Computed values

| crystal | space group | system | theory | remark | result |
|---|---|---|---|---|---|
| rock-salt GaN | No. 225 | uniaxially strained by +2% along [001], zero transverse strain | PET-MAD-S 1.6 (machine-learned potential) | - | strain-induced change in total energy 3.934 meV per atom; axial stress under uniaxial loading (tensile positive) 6.483 GPa |
| Mo<sub>2</sub>SnS<sub>5</sub>Se | No. 8 | biaxial ε<sub>∥</sub> = -2%, (001) plane | rVV10 | doubtful | strain-induced change in total energy 5.243 meV per atom |
| Al<sub>3</sub>B<sub>2</sub>As<sub>5</sub> | No. 160 | biaxial ε<sub>∥</sub> = +2.4%, (10-10) plane | MS0 | - | strain-induced change in total energy 13.98 meV per atom; mean in-plane normal stress in the tension-positive convention 4.700 GPa |
| tetragonal zircon BiVO4 | I41/amd | +4.5% uniaxial strain along [001], other dimensions held | revTPSS | - | strain-induced change in total energy 21.74 meV per atom; axial stress under uniaxial loading (tensile positive) 10.37 GPa |
| Ga<sub>5</sub>InAs<sub>6</sub> | No. 157 | -3% uniaxial strain parallel to [11-20] | MACE-MPA-0 (machine-learned potential) | - | strain-induced change in total energy 5.386 meV per atom; axial stress under uniaxial loading (tensile positive) -2.348 GPa |
| Mg<sub>3</sub>SSe<sub>2</sub> | No. 71 | biaxial ε<sub>∥</sub> = +2%, (001) plane | LDA | - | strain-induced change in total energy 7.063 meV per atom; mean in-plane normal stress in the tension-positive convention 2.871 GPa |
| baddeleyite-type NbNO | - | biaxial ε<sub>∥</sub> = +1%, (010) plane | PET-OMat-S+D3(BJ) (machine-learned potential) | - | strain-induced change in total energy 2.550 meV per atom; mean in-plane normal stress in the tension-positive convention 3.740 GPa |
| InSb-I | - | +2% uniaxial strain parallel to [110] | PET-OMAD-S+D3(BJ) (machine-learned potential) | - | strain-induced change in total energy 2.089 meV per atom; axial stress under uniaxial loading (tensile positive) 1.059 GPa |
| In2Al3P4Sb | R3m | +1% biaxial strain in the (11-20) plane | PBEsol | - | strain-induced change in total energy 2.077 meV per atom; mean in-plane normal stress in the tension-positive convention 1.377 GPa |
| K<sub>2</sub>Rb<sub>2</sub>SeS | No. 31 | biaxial ε<sub>∥</sub> = -0.5%, (010) plane | r2SCAN | - | strain-induced change in total energy 0.209 meV per atom; mean in-plane normal stress in the tension-positive convention -0.195 GPa |
| KSeO<sub>2</sub>F | No. 11 | -0.8% uniaxial strain parallel to [100] | r2SCAN | - | strain-induced change in total energy 0.156 meV per atom; axial stress under uniaxial loading (tensile positive) -0.347 GPa |
| Ga<sub>12</sub>Ru<sub>3</sub>Fe | No. 38 | biaxial ε<sub>∥</sub> = +3.6%, (001) plane | PET-MAD-S 1.6 (machine-learned potential) | - | strain-induced change in total energy 26.70 meV per atom; mean in-plane normal stress in the tension-positive convention 6.660 GPa |
| SnHgCu<sub>2</sub>Te<sub>4</sub> | No. 121 | [110]–[001] shear strain: +1.5% | PBEsol | - | strain-induced change in total energy 0.571 meV per atom; shear stress τ 0.414 GPa |
| rutile GeO<sub>2</sub> | No. 136 | +0.8% uniaxial strain parallel to [110] | PBEsol | - | strain-induced change in total energy 0.680 meV per atom; axial stress under uniaxial loading (tensile positive) 3.187 GPa |
| AlInSi2S6 | Cm | -1.2% uniaxial strain along [100] | rVV10 | - | strain-induced change in total energy 0.474 meV per atom; axial stress under uniaxial loading (tensile positive) -0.599 GPa |
| Sn3GeSi | R3m | +5.4% shear strain between [1-100] and [0001] | HSE06 | - | strain-induced change in total energy 8.454 meV per atom; shear stress τ 1.729 GPa |
| In<sub>6</sub>NP<sub>2</sub>As<sub>3</sub> | No. 156 | biaxial ε<sub>∥</sub> = -1%, (0001) plane | PBEsol | - | strain-induced change in total energy 1.903 meV per atom; mean in-plane normal stress in the tension-positive convention -1.242 GPa |
| ordered CdSe<sub>0.25</sub>Te<sub>0.75</sub> | No. 6 | biaxial ε<sub>∥</sub> = -1%, (001) plane | r2SCAN | - | strain-induced change in total energy 1.320 meV per atom; mean in-plane normal stress in the tension-positive convention -0.630 GPa |
| CdHOBr | No. 186 | biaxial ε<sub>∥</sub> = +4.5%, (0001) plane | r2SCAN | - | strain-induced change in total energy 18.62 meV per atom; mean in-plane normal stress in the tension-positive convention 3.825 GPa |
| montroydite (HgO) | Pnma | +1.12% shear strain between [100] and [001] | PET-OMAD-S+D3(BJ) (machine-learned potential) | - | strain-induced change in total energy 0.077 meV per atom; shear stress τ 0.129 GPa |
| wurtsalt ZnZrN2 | P3m1 | -1.5% biaxial strain in the (0001) plane | SCAN | - | strain-induced change in total energy 8.266 meV per atom; mean in-plane normal stress in the tension-positive convention -7.012 GPa |
| HgZn4STe4 | R3m | +1% uniaxial strain along [1-100] | PET-MAD-S 1.6 (machine-learned potential) | - | strain-induced change in total energy 0.540 meV per atom; axial stress under uniaxial loading (tensile positive) 0.588 GPa |
| beta-W | - | biaxial ε<sub>∥</sub> = +0.75%, (001) plane | GFN1-xTB (tight binding) | - | strain-induced change in total energy 4.330 meV per atom; mean in-plane normal stress in the tension-positive convention 4.906 GPa |
| HfBa<sub>2</sub>Se<sub>4</sub> | No. 139 | biaxial ε<sub>∥</sub> = +1%, (001) plane | r2SCAN | - | strain-induced change in total energy 2.157 meV per atom; mean in-plane normal stress in the tension-positive convention 1.080 GPa |
| BaHBrCl | No. 6 | biaxial ε<sub>∥</sub> = -0.5%, (001) plane | MACE-MPA-0 (machine-learned potential) | - | strain-induced change in total energy 0.081 meV per atom; mean in-plane normal stress in the tension-positive convention -0.132 GPa |
| PbCdSn2Te4 | P2/m | -0.8% uniaxial strain along [001] | LDA | - | strain-induced change in total energy 0.293 meV per atom; axial stress under uniaxial loading (tensile positive) -0.378 GPa |
| Sn<sub>3</sub>SeS<sub>5</sub> | No. 156 | biaxial ε<sub>∥</sub> = +0.75%, (0001) plane | rVV10 | - | strain-induced change in total energy 1.034 meV per atom; mean in-plane normal stress in the tension-positive convention 0.904 GPa |
| TeO3 | R-3c | -4.5% biaxial strain in the (11-20) plane | MACE-MPA-0 (machine-learned potential) | - | strain-induced change in total energy 48.49 meV per atom; mean in-plane normal stress in the tension-positive convention -15.18 GPa |
| HfGa<sub>2</sub>MgO<sub>6</sub> | No. 146 | +1.2% uniaxial strain parallel to [11-20] | PBEsol | - | strain-induced change in total energy 1.031 meV per atom; axial stress under uniaxial loading (tensile positive) 2.640 GPa |
| ordered In<sub>0.6</sub>Al<sub>0.4</sub>As | No. 160 | +1.5% uniaxial strain parallel to [0001] | vdW-DF3-opt1 | - | strain-induced change in total energy 1.740 meV per atom; axial stress under uniaxial loading (tensile positive) 1.475 GPa |
| GaAl2N3 | I4/mmm | -1.6% biaxial strain in the (001) plane | LDA | - | strain-induced change in total energy 7.015 meV per atom; mean in-plane normal stress in the tension-positive convention -8.609 GPa |
| Zn<sub>4</sub>HgSeTe<sub>4</sub> | No. 8 | biaxial ε<sub>∥</sub> = +1.5%, (001) plane | PBEsol | - | strain-induced change in total energy 2.530 meV per atom; mean in-plane normal stress in the tension-positive convention 0.956 GPa |